reaction Al(N(CH3)2)3* → Al(N(CH3)2)2* + N(CH3)2* on Al/Ni-terminated NiAl(110) precovered with 2.4 Me-amd per nm², 1.64 nm² cell, Me-amd: N,N'-dimethylacetamidinate
functional: harmonic transition-state theory on RPBE//rev-vdW-DF2
remark: the saddle has no imaginary mode on a rigid slab; may be too fast, as any rise to the separated fragments isn't counted; the reactant is unbound in this method, so this means little
log10 of the forward rate constant in s⁻¹ (200 °C): 1.6
log10 of the forward rate constant in s⁻¹ (300 °C): 3.6
log10 of the forward rate constant in s⁻¹ (400 °C): 5.0

reaction AlCpI* → Al(Cp)* + I* on Al/Co-terminated CoAl(110)
functional: harmonic transition-state theory on rev-vdW-DF2
remark: this method missed its lab check on barriers; an adsorbate's ring lies on the surface, and has nearly left its metal; close to its periodic image, so may depend on the cell's size; an earlier saddle may be higher
log10 of the forward rate constant in s⁻¹ (200 °C): 8.7
log10 of the forward rate constant in s⁻¹ (300 °C): 9.3
log10 of the forward rate constant in s⁻¹ (400 °C): 9.7

reaction CuH* → Cu* + H* on Al/Cu-terminated θ-CuAl2(101)
functional: harmonic transition-state theory on rev-vdW-DF2
remark: this method missed its lab check on barriers
log10 of the forward rate constant in s⁻¹ (200 °C): 12.1
log10 of the forward rate constant in s⁻¹ (300 °C): 12.2
log10 of the forward rate constant in s⁻¹ (400 °C): 12.4
log10 of the backward rate constant in s⁻¹ (300 °C, per site at unit coverages): 11.0

reaction Ti(NH2)Cp2* → TiCp2* + NH2* on N/Ti-terminated TiN(100)
functional: harmonic transition-state theory on optB88-vdW//rev-vdW-DF2
remark: the same calculation in rev-vdW-DF2 missed its lab check on barriers
log10 of the forward rate constant in s⁻¹ (200 °C): -3.6
log10 of the forward rate constant in s⁻¹ (300 °C): -0.7
log10 of the forward rate constant in s⁻¹ (400 °C): 1.4
log10 of the backward rate constant in s⁻¹ (300 °C, per site at unit coverages): 10.5

reaction RuO(EtCp)* → Ru(EtCp)* + O* on Ru(10-15) precovered with 11.8 O per nm², 1.35 nm² cell
functional: harmonic transition-state theory on optB88-vdW//rev-vdW-DF2
remark: the same calculation in rev-vdW-DF2 missed its lab check on clean surfaces' barriers; the layer rearranges into a higher form than its reference, and a lower one may exist; the search may have missed a lower arrangement of the layer; may be too fast, as any rise to the separated fragments isn't counted
log10 of the forward rate constant in s⁻¹ (200 °C): 2.7
log10 of the forward rate constant in s⁻¹ (300 °C): 4.5
log10 of the forward rate constant in s⁻¹ (400 °C): 5.7

SiBrCl2(ads) → SiCl2(ads) + Br(ads) on HfSi(210) (Si termination, b < c < a setting)
functional: harmonic transition-state theory on rev-vdW-DF2
remark: this method missed its lab check on barriers
log10 of the forward rate constant in s⁻¹ (200 °C): 12.1
log10 of the forward rate constant in s⁻¹ (300 °C): 12.2
log10 of the forward rate constant in s⁻¹ (400 °C): 12.2
log10 of the backward rate constant in s⁻¹ (300 °C, per site at unit coverages): 9.3

RuCl4* → RuCl3* + Cl* on the Al-terminated RuAl(100) surface with 4.7 C2H5/nm² preadsorbed, 1.07 nm² cell
functional: harmonic transition-state theory on r2SCAN+rVV10//rev-vdW-DF2
remark: the same calculation in rev-vdW-DF2 missed its lab check on clean surfaces' barriers; the layer rearranges into a higher form than its reference, and a lower one may exist; the barrier may be too high, as the path starts above the reactants' lowest state; may be too fast, as any rise to the separated fragments isn't counted; may be bound too weakly, as this method favours another spin
log10 of the forward rate constant in s⁻¹ (200 °C): 5.6
log10 of the forward rate constant in s⁻¹ (300 °C): 7.0
log10 of the forward rate constant in s⁻¹ (400 °C): 8.0

the reaction Si3H8* → SiH3SiHSiH3* + H* on Si-terminated tetragonal WSi2(112) precovered with 4.8 CH3 per nm², 1.24 nm² cell
functional: harmonic transition-state theory on rev-vdW-DF2
remark: this method missed its lab check on clean surfaces' barriers; the barrier may be too high, as the path starts above the reactants' lowest state; the surface itself rearranges; the layer rearranges into a higher form than its reference, and a lower one may exist
log10 of the forward rate constant in s⁻¹ (200 °C): -0.6
log10 of the forward rate constant in s⁻¹ (300 °C): 1.7
log10 of the forward rate constant in s⁻¹ (400 °C): 3.3
log10 of the reaction probability per collision from the gas (300 °C, if the layer doesn't block it): -12.4

surface reaction Al(CH3)2Cl(ads) → Al(CH3)2(ads) + Cl(ads) on Al3Sc(111) (Al/Sc termination, Al precoverage 16.4 nm⁻²), 1.16 nm² cell
functional: harmonic transition-state theory on RPBE//rev-vdW-DF2
remark: the surface itself rearranges; an adsorbed state may be short-lived; may be too fast, as any rise to the separated fragments isn't counted
log10 of the forward rate constant in s⁻¹ (200 °C): 7.3
log10 of the forward rate constant in s⁻¹ (300 °C): 8.3
log10 of the forward rate constant in s⁻¹ (400 °C): 9.0

reaction Cu(acac)2* → Cu(acac)* + acac* on Al/Cu-terminated η2-CuAl(001) (axes b < c < a), acac: acetylacetonate
functional: harmonic transition-state theory on optB88-vdW//rev-vdW-DF2
remark: the same calculation in rev-vdW-DF2 missed its lab check on barriers; it probably has a faster way to split
log10 of the forward rate constant in s⁻¹ (200 °C): 9.8
log10 of the forward rate constant in s⁻¹ (300 °C): 10.3
log10 of the forward rate constant in s⁻¹ (400 °C): 10.7
log10 of the backward rate constant in s⁻¹ (300 °C, per site at unit coverages): 1.7
log10 of the reaction probability per collision from the gas (300 °C): 0.0

SiH4* → SiH3* + H* on Br-precovered, Si-terminated tetragonal MoSi2(112) (6.5 Br/nm²), 1.24 nm² cell
functional: harmonic transition-state theory on optB88-vdW//rev-vdW-DF2
remark: the same calculation in rev-vdW-DF2 missed its lab check on clean surfaces' barriers; the surface itself rearranges; the layer has a lower arrangement that the search missed; the layer rearranges into a higher form than its reference, and a lower one may exist
log10 of the forward rate constant in s⁻¹ (200 °C): 4.3
log10 of the forward rate constant in s⁻¹ (300 °C): 5.5
log10 of the forward rate constant in s⁻¹ (400 °C): 6.3

the reaction Hf(NH2)CpCl2* → Hf(HCl)Cp(NH)Cl* on Hf/N-terminated HfN(100)
functional: harmonic transition-state theory on r2SCAN+rVV10//rev-vdW-DF2
remark: the same calculation in rev-vdW-DF2 missed its lab check on barriers; probably too high; no saddle, and the path may rise further
log10 of the forward rate constant in s⁻¹ (200 °C): -14.2
log10 of the forward rate constant in s⁻¹ (300 °C): -9.1
log10 of the forward rate constant in s⁻¹ (400 °C): -5.5
log10 of the backward rate constant in s⁻¹ (300 °C): 10.4

MoF6* → MoF5* + F* on Mo(110) already carrying 23.2 × 10¹⁴ B adatoms/cm², 1.12 nm² cell
functional: harmonic transition-state theory on r2SCAN+rVV10//rev-vdW-DF2
remark: the same calculation in rev-vdW-DF2 missed its lab check on clean surfaces' barriers; only an estimate, as no saddle converged
log10 of the forward rate constant in s⁻¹ (200 °C): 11.0
log10 of the forward rate constant in s⁻¹ (300 °C): 11.4
log10 of the forward rate constant in s⁻¹ (400 °C): 11.6
log10 of the reaction probability per collision from the gas (300 °C): 0.0

SiHCl3* → SiHCl2* + Cl* step on IrSi(011) with Si termination, axes b < a < c, and 5.1 F per nm² preadsorbed, 1.57 nm² cell
functional: harmonic transition-state theory on optB88-vdW//rev-vdW-DF2
remark: the same calculation in rev-vdW-DF2 missed its lab check on clean surfaces' barriers; the saddle has no imaginary mode on a rigid slab; the saddle is mainly another motion than the bond's breaking
log10 of the forward rate constant in s⁻¹ (200 °C): 0.0
log10 of the forward rate constant in s⁻¹ (300 °C): 2.0
log10 of the forward rate constant in s⁻¹ (400 °C): 3.4
log10 of the backward rate constant in s⁻¹ (300 °C, per site at unit coverages): -1.2
log10 of the reaction probability per collision from the gas (300 °C, if the layer doesn't block it): -9.3

the reaction CH2CNH* → CHCNH* + H* on Pt(111)
functional: harmonic transition-state theory on rev-vdW-DF2
remark: this method missed its lab check on barriers
log10 of the forward rate constant in s⁻¹ (200 °C): 6.7
log10 of the forward rate constant in s⁻¹ (300 °C): 7.9
log10 of the forward rate constant in s⁻¹ (400 °C): 8.8
log10 of the backward rate constant in s⁻¹ (300 °C, per site at unit coverages): 6.2
log10 of the reaction probability per collision from the gas (300 °C): 0.0

CH3N(CH3)CH2CHN(CH3)CH3_ad → CH3N(CH3)CHCH2_ad + N(CH3)2_ad on NiSi(010) (Ni/Si-term., b < a < c)
functional: harmonic transition-state theory on RPBE//rev-vdW-DF2
log10 of the forward rate constant in s⁻¹ (200 °C): 1.7
log10 of the forward rate constant in s⁻¹ (300 °C): 3.9
log10 of the forward rate constant in s⁻¹ (400 °C): 5.5
log10 of the backward rate constant in s⁻¹ (300 °C, per site at unit coverages): -6.4